When HfMnAu<sub>4</sub> [P4/mmm] is calculated with MS-B86bl, the ΔH<sub>f</sub> is -0.5 eV atom⁻¹.

We ran HSE06 hybrid DFT on V<sub>2</sub>CuAl [I4/mmm] and found that its average DOS within approximately ±0.2 eV of the Fermi level is 0.507 states/eV per atom and its avg. Fermi velocity v<sub>F</sub> is 4.558 10⁵ m/s.